Simulation summary

r2SCAN run on NbNiAl [Amm2, No. 38] finished: elastic shear modulus = 105 GPa, Young's modulus (Y) = 264 GPa
r2SCAN run on Sr4CoSbO8 [Cmmm], no spin finished: elastic shear modulus = 81 GPa, Young's modulus (Y) = 202 GPa
r2SCAN run on Y₂MnRu₃ [P6₃/mmc, No. 194] finished: elastic shear modulus = 30 GPa, Young's modulus (Y) = 85 GPa
r2SCAN run on Ba₃FeSbO₇ [I4mm, No. 107] finished: elastic shear modulus = 55 GPa, Young's modulus (Y) = 140 GPa
r2SCAN run on Ce₂Ni₅Ga₅ [Pmmm, No. 47] finished: elastic shear modulus = 64 GPa, Young's modulus (Y) = 163 GPa
r2SCAN+rVV10 run on AgMg₂InTe₄ [I4̄2m, No. 121] finished: elastic shear modulus = 13 GPa, Young's modulus (Y) = 35 GPa
r2SCAN+U run on delafossite LaCuO₂ finished: elastic shear modulus = 27 GPa, Young's modulus (Y) = 75 GPa
r2SCAN run on Mn₂Pd₃CuIn₂ [R3m, No. 160] finished: elastic shear modulus = 41 GPa, Young's modulus (Y) = 110 GPa
r2SCAN run on Rh₄InAs₃ [Imm2, No. 44] finished: elastic shear modulus = 65 GPa, Young's modulus (Y) = 173.1 GPa
r2SCAN run on Y3InO6 [Ia-3] finished: elastic shear modulus = 60 GPa, Young's modulus (Y) = 159 GPa
r2SCAN run on ScMgMo [P4/nmm] finished: elastic shear modulus = 47 GPa, Young's modulus (Y) = 117 GPa
r2SCAN run on TiCu3 [Pmmn] finished: elastic shear modulus = 58 GPa, Young's modulus (Y) = 155 GPa
r2SCAN run on ErPdCu₄ [F4̄3m, No. 216] finished: elastic shear modulus = 48 GPa, Young's modulus (Y) = 128 GPa
r2SCAN run on Mn₂Al₁₃ [P1̄, No. 2] finished: elastic shear modulus = 44 GPa, Young's modulus (Y) = 112 GPa
r2SCAN run on ScTi₅N₆ [C2/m, No. 12] finished: elastic shear modulus = 196 GPa, Young's modulus (Y) = 476 GPa
r2SCAN run on scandium tellurate (Sc₂TeO₆) [P321, No. 150] finished: elastic shear modulus = 73 GPa, Young's modulus (Y) = 191 GPa
r2SCAN run on La₂InGa₂ [P4/mbm, No. 127] finished: elastic shear modulus = 31 GPa, Young's modulus (Y) = 79 GPa
r2SCAN run on NaMgSb [P4/nmm] finished: elastic shear modulus = 18 GPa, Young's modulus (Y) = 44 GPa
r2SCAN run on NaCaIrH6 [F-43m] finished: elastic shear modulus = 32 GPa, Young's modulus (Y) = 79 GPa
r2SCAN run on Ni3Cu2Ga [Cmmm] finished: elastic shear modulus = 65 GPa, Young's modulus (Y) = 176 GPa
PBEsol run on NbCoB₂ [Pnma, No. 62] finished: elastic shear modulus = 186 GPa, Young's modulus (Y) = 462 GPa
r2SCAN run on MnP-type iridium monosilicide [Pnma, No. 62] finished: elastic shear modulus = 96 GPa, Young's modulus (Y) = 252 GPa
r2SCAN run on Gd3CuO6 [P-1] finished: elastic shear modulus = 59 GPa, Young's modulus (Y) = 155 GPa
r2SCAN run on zircon-type NbBO₄ finished: elastic shear modulus = 158 GPa, Young's modulus (Y) = 399 GPa